- NiAs-type ScTe, at a (0001) biaxial strain of +1%: LDA density of states within about 0.4 eV of the Fermi energy 0.769 states/eV per atom